We ran rev-vdW-DF2 on Mo2VS6 in #12 and found that its density is 4.484 g cm⁻³, its ⟨d_NN⟩ is 2.363 Å, its length of lattice vector a is 15.38 Å, its b is 3.165 Å, its lattice parameter c is 7.103 Å and its conventional unit-cell parameter β is 111.2 °. We ran r2SCAN on Nb3W6Mo2 in C2/m and found that its density is 14.56 g cm⁻³, its ⟨d_NN⟩ is 2.752 Å, its length of lattice vector a is 28.80 Å, its b is 4.515 Å, its lattice parameter c is 2.767 Å and its conventional unit-cell parameter β is 93.72 °. When AlRhH6 in #166 is calculated with r2SCAN, the density is 4.220 g cm⁻³, the ⟨d_NN⟩ is 1.695 Å, the length of lattice vector a is 4.025 Å, the lattice parameter c is 11.44 Å and the Al-site bond length averaged over the 12 nearest neighbours is 2.216 Å. When Ta2Se in C2/m is calculated with PBEsol, the density is 13.52 g cm⁻³, the ⟨d_NN⟩ is 2.669 Å, the length of lattice vector a is 13.95 Å, the b is 3.382 Å, the lattice parameter c is 9.187 Å and the conventional unit-cell parameter β is 91.81 °. We ran r2SCAN on NaAc2FeS6 in #225 and found that its density is 5.552 g cm⁻³, its ⟨d_NN⟩ is 2.505 Å, its length of lattice vector a is 9.538 Å and its average distance from the S site to its first coordination shell is 2.256 Å. We ran r2SCAN on Ti2Ir2Co2MgGa in #115 and found that its density is 10.46 g cm⁻³, its ⟨d_NN⟩ is 2.605 Å, its length of lattice vector a is 4.268 Å, its lattice parameter c is 6.030 Å and its Mg-site bond length averaged over the 8 nearest neighbours is 2.628 Å. When Mn3CoPtNi7 in Pmm2 is calculated with r2SCAN, the density is 9.788 g cm⁻³, the ⟨d_NN⟩ is 2.508 Å, the length of lattice vector a is 3.584 Å, the b is 3.635 Å, the lattice parameter c is 10.81 Å and the Mn-site bond length averaged over the 12 nearest neighbours is 2.551 Å. When CoPt2Pd5 in I4/mmm is calculated with r2SCAN, the density is 13.83 g cm⁻³, the ⟨d_NN⟩ is 2.719 Å, the length of lattice vector a is 3.865 Å, the lattice parameter c is 15.78 Å and the Pd-site bond length averaged over the 12 nearest neighbours is 2.746 Å. We ran r2SCAN on Ca3CdO in Pm-3m and found that its density is 3.575 g cm⁻³, its ⟨d_NN⟩ is 2.637 Å, its length of lattice vector a is 4.870 Å and its Cd-site bond length averaged over the 12 nearest neighbours is 3.444 Å. We ran r2SCAN on Cs2Rb2Au2PAs in #6 and found that its density is 5.664 g cm⁻³, its ⟨d_NN⟩ is 3.009 Å, its length of lattice vector a is 6.400 Å, its b is 6.646 Å, its lattice parameter c is 6.848 Å and its conventional unit-cell parameter β is 109.5 °. When CrInTe4 in #10 is calculated with PBEsol, the density is 6.897 g cm⁻³, the ⟨d_NN⟩ is 2.701 Å, the length of lattice vector a is 5.761 Å, the b is 3.842 Å, the lattice parameter c is 7.431 Å and the conventional unit-cell parameter β is 97.56 °. When Ni8N in #225 (+0.5% uniaxial strain along [001]) is calculated with PBEsol, the density is 8.892 g cm⁻³, the ⟨d_NN⟩ is 1.984 Å, the shortest N nearest-neighbour distance is 1.831 Å, the distance from N to its farthest first-shell neighbor is 1.835 Å and the average Poisson strain is -0.189 %. We ran PBEsol on MnFe3PdNi3 in #44 and found that its density is 9.065 g cm⁻³, its ⟨d_NN⟩ is 2.494 Å, its length of lattice vector a is 3.589 Å, its b is 3.602 Å, its lattice parameter c is 14.31 Å and its Pd-site bond length averaged over the 12 nearest neighbours is 2.573 Å. When CeNiAl in P-62m is calculated with r2SCAN, the density is 6.852 g cm⁻³, the ⟨d_NN⟩ is 2.696 Å, the length of lattice vector a is 6.865 Å, the lattice parameter c is 4.023 Å and the Al-site bond length averaged over the 12 nearest neighbours is 2.930 Å. As measured, it has a = 6.98, c = 4.02 Å (ZrNiAl type). We ran r2SCAN on Ag3Cd2SbO6 in C2/m and found that its density is 7.063 g cm⁻³, its ⟨d_NN⟩ is 2.072 Å, its length of lattice vector a is 5.733 Å, its b is 9.974 Å, its lattice parameter c is 6.622 Å and its conventional unit-cell parameter β is 107.9 °. When NaIn3Sb2Te2 in #115 is calculated with PBEsol, the density is 4.942 g cm⁻³, the ⟨d_NN⟩ is 2.845 Å, the length of lattice vector a is 4.580 Å, the lattice parameter c is 13.87 Å and the Na-site bond length averaged over the 4 nearest neighbours is 3.056 Å. We ran r²SCAN+rVV10 on dry ice (CO2) and found that its density is 1.814 g cm⁻³, its ⟨d_NN⟩ is 1.160 Å and its shortest interatomic distance involving C is 1.160 Å. As measured, CO2 (Pa-3) has a density of 1.56 g/cm³ (solid, solid). We ran r2SCAN on Pd4NiAgSn2 in #47 and found that its density is 10.87 g cm⁻³, its ⟨d_NN⟩ is 2.777 Å, its length of lattice vector a is 3.901 Å, its b is 4.045 Å, its lattice parameter c is 8.030 Å and its Ag-site bond length averaged over the 12 nearest neighbours is 2.813 Å. We ran r2SCAN on Sc2Pt2Ge3 in #63 and found that its density is 9.392 g cm⁻³, its ⟨d_NN⟩ is 2.576 Å, its length of lattice vector a is 4.036 Å, its b is 17.60 Å, its lattice parameter c is 6.948 Å and its Pt-site bond length averaged over the 10 nearest neighbours is 2.767 Å. We ran r2SCAN on Heusler VFe2Al (-1% biaxial strain in the (001) plane) and found that its density is 7.054 g cm⁻³, its ⟨d_NN⟩ is 2.438 Å, its shortest Fe nearest-neighbour distance is 2.438 Å, its distance from Fe to its farthest first-shell neighbor is 2.438 Å and its perpendicular strain ε_⊥ along the (001) normal is 0.585 %. When Fe5PbAl4 in #123 is calculated with PBEsol, the density is 7.595 g cm⁻³, the ⟨d_NN⟩ is 2.523 Å, the length of lattice vector a is 2.905 Å, the lattice parameter c is 15.40 Å and the Pb-site bond length averaged over the 8 nearest neighbours is 2.911 Å. When Ta2W2Co in I4/mmm is calculated with r2SCAN (remark: not the ground state), the density is 16.56 g cm⁻³, the ⟨d_NN⟩ is 2.702 Å, the length of lattice vector a is 3.167 Å, the lattice parameter c is 15.77 Å and the Co-site bond length averaged over the 8 nearest neighbours is 2.694 Å. When ZrC12 in #225 is calculated with r2SCAN, the density is 4.234 g cm⁻³, the ⟨d_NN⟩ is 1.544 Å, the length of lattice vector a is 7.174 Å and the C-site bond length averaged over the 5 nearest neighbours is 1.739 Å. We ran r2SCAN on Sc2Rh4CdAl in #123 and found that its density is 8.568 g cm⁻³, its ⟨d_NN⟩ is 2.697 Å, its length of lattice vector a is 4.426 Å, its lattice parameter c is 6.340 Å and its Cd-site bond length averaged over the 14 nearest neighbours is 2.933 Å.